DFT results

H_i in low-density a-InGaZnO4 (ρ = 5.53 g/cm³) was studied in DD-PBE0 (remark: a learned potential made the glass; not checked against measurements; some of its traps are shallow in r2SCAN, and may ionise in a larger cell), where its std. dev. over samples of the +1/-1 transition energy level, most stable site for each charge equals 0.12 eV. H interstitial in amorphous In-Ga-O (In:Ga = 3:1) was studied in HSE06 (relaxed in HSE06) (remark: a learned potential made the glass; not checked against measurements; the RPA puts such levels lower in energy; some of its traps are shallow in r2SCAN, and may ionise in a larger cell), where its std. dev. over samples of the +1/-1 transition energy level, most stable site for each charge equals 0.12 eV. Within HSE06 hybrid DFT, oxygen vacancy (V_O) in amorphous indium gallium oxide with In:Ga = 1:5 (remark: a learned potential made the glass; not checked against measurements; the RPA puts such levels lower in energy) is found to have a std. dev. over samples of the +2/0 transition energy level, most stable site for each charge of 0.12 eV. Within r2SCAN meta-GGA, H interstitial in amorphous In-Zn-O (In:Zn = 2:1) (remark: a learned potential made the glass; not checked against measurements; the RPA puts such levels lower in energy; some of its traps are shallow in r2SCAN, and may ionise in a larger cell) is found to have a std. dev. over samples of the +1/-1 transition energy level, most stable site for each charge of 0.15 eV. Within HSE06 (relaxed in HSE06), oxygen vacancy (V_O) in amorphous indium zinc oxide with In:Zn = 1:5 (remark: a learned potential made the glass; not checked against measurements; the RPA puts such levels lower in energy; some of its traps are shallow in r2SCAN, and may ionise in a larger cell) is found to have a std. dev. over samples of the +2/0 transition energy level, most stable site for each charge of 0.20 eV. Within HISS, H interstitial in amorphous Ga-Zn-O (Ga:Zn = 5:1) (remark: a learned potential made the glass; not checked against measurements) is found to have an inter-sample SD of the (+1/-1) defect transition level from each charge state's minimum-energy site (non-hydride configurations excluded at q = -1) of 0.19 eV and a std. dev. over samples of the +1/-1 transition energy level, most stable site for each charge of 0.15 eV. Within r2SCAN meta-GGA, H_i in a-In-Ga-Zn-O (In:Ga:Zn = 10:1:1) (remark: a learned potential made the glass; not checked against measurements; the RPA puts such levels lower in energy; some of its traps are shallow in r2SCAN, and may ionise in a larger cell) is found to have a std. dev. over samples of the +1/-1 transition energy level, most stable site for each charge of 0.12 eV. Within HSE06 hybrid DFT, vacant O site in amorphous In–Ga–Zn oxide (In:Ga:Zn = 4:2:3) (remark: a learned potential made the glass; not checked against measurements; the RPA puts such levels lower in energy) is found to have a std. dev. over samples of the +2/0 transition energy level, most stable site for each charge of 0.10 eV. Within HSE06 hybrid DFT, H_i in a-In-Ga-Zn-O (In:Ga:Zn = 1:4:1) (remark: a learned potential made the glass; not checked against measurements; the RPA puts such levels lower in energy) is found to have an inter-sample SD of the (+1/-1) defect transition level from each charge state's minimum-energy site (non-hydride configurations excluded at q = -1) of 0.19 eV. Within HSE06 (relaxed in HSE06), H interstitial in amorphous In-Zn-O (In:Zn = 5:1) (remark: a learned potential made the glass; not checked against measurements; the RPA puts such levels lower in energy; some of its traps are shallow in r2SCAN, and may ionise in a larger cell) is found to have a std. dev. over samples of the +1/-1 transition energy level, most stable site for each charge of 0.24 eV. vacant O site in amorphous In–Ga–Zn oxide (In:Ga:Zn = 1:1:2) was studied in DD-PBE0 (remark: a learned potential made the glass; not checked against measurements), where its std. dev. over samples of the +2/0 transition energy level, most stable site for each charge equals 0.15 eV. interstitial H in amorphous In2O3 was studied in HSE06 (relaxed in HSE06) (remark: a learned potential made the glass; not checked against measurements; the RPA puts such levels lower in energy; some of its traps are shallow in r2SCAN, and may ionise in a larger cell), where its std. dev. over samples of the +1/-1 transition energy level, most stable site for each charge equals 0.18 eV. H_i in a-In-Ga-Zn-O (In:Ga:Zn = 2:3:1) was studied in DD-PBE0 (remark: a learned potential made the glass; not checked against measurements), where its inter-sample SD of the (+1/-1) defect transition level from each charge state's minimum-energy site (non-hydride configurations excluded at q = -1) equals 0.10 eV. H_i in a-In-Ga-Zn-O (In:Ga:Zn = 2:1:2) was studied in HSE06 hybrid DFT (remark: a learned potential made the glass; not checked against measurements; the RPA puts such levels lower in energy; some of its traps are shallow in r2SCAN, and may ionise in a larger cell), where its std. dev. over samples of the +1/-1 transition energy level, most stable site for each charge equals 0.11 eV. Within HISS, an O vacancy in amorphous Ga-Zn oxide (Ga:Zn = 1:5) (remark: a learned potential made the glass; not checked against measurements) is found to have a std. dev. over samples of the +2/0 transition energy level, most stable site for each charge of 0.21 eV. interstitial H in amorphous In-Ga-Zn oxide (In:Ga:Zn = 1:3:2) was studied in HSE06 hybrid DFT (remark: a learned potential made the glass; not checked against measurements; the RPA puts such levels lower in energy), where its inter-sample SD of the (+1/-1) defect transition level from each charge state's minimum-energy site (non-hydride configurations excluded at q = -1) equals 0.15 eV. Within DD-PBE0, oxygen vacancy (V_O) in amorphous indium gallium oxide with In:Ga = 1:1 (remark: a learned potential made the glass; not checked against measurements) is found to have a std. dev. over samples of the +2/0 transition energy level, most stable site for each charge of 0.12 eV. interstitial H in amorphous Ga-Zn oxide (Ga:Zn = 1:2) was studied in HSE06 hybrid DFT (remark: a learned potential made the glass; not checked against measurements; the RPA puts such levels lower in energy), where its inter-sample SD of the (+1/-1) defect transition level from each charge state's minimum-energy site (non-hydride configurations excluded at q = -1) equals 0.22 eV and its std. dev. over samples of the +1/-1 transition energy level, most stable site for each charge equals 0.21 eV. vacant O site in amorphous In–Ga–Zn oxide (In:Ga:Zn = 1:2:1) was studied in r2SCAN meta-GGA (remark: a learned potential made the glass; not checked against measurements; the RPA puts such levels lower in energy), where its std. dev. over samples of the +2/0 transition energy level, most stable site for each charge equals 0.17 eV. H interstitial in amorphous In-Ga-O (In:Ga = 2:1) was studied in HSE06 (relaxed in HSE06) (remark: a learned potential made the glass; not checked against measurements; the RPA puts such levels lower in energy; some of its traps are shallow in r2SCAN, and may ionise in a larger cell), where its std. dev. over samples of the +1/-1 transition energy level, most stable site for each charge equals 0.15 eV. Within HSE06 hybrid DFT, vacant O site in amorphous In–Ga–Zn oxide (In:Ga:Zn = 3:1:1) (remark: a learned potential made the glass; not checked against measurements; the RPA puts such levels lower in energy; some of its traps are shallow in r2SCAN, and may ionise in a larger cell) is found to have a std. dev. over samples of the +2/0 transition energy level, most stable site for each charge of 0.23 eV. H interstitial in amorphous In-Zn-O (In:Zn = 1:3) was studied in HISS (remark: a learned potential made the glass; not checked against measurements), where its inter-sample SD of the (+1/-1) defect transition level from each charge state's minimum-energy site (non-hydride configurations excluded at q = -1) equals 0.12 eV. Within HSE06 (relaxed in HSE06), oxygen vacancy (V_O) in amorphous indium gallium oxide with In:Ga = 1:2 (remark: a learned potential made the glass; not checked against measurements; the RPA puts such levels lower in energy) is found to have a std. dev. over samples of the +2/0 transition energy level, most stable site for each charge of 0.08 eV. H_i in a-In-Ga-Zn-O (In:Ga:Zn = 3:1:2) was studied in DD-PBE0 (remark: a learned potential made the glass; not checked against measurements), where its inter-sample SD of the (+1/-1) defect transition level from each charge state's minimum-energy site (non-hydride configurations excluded at q = -1) equals 0.08 eV.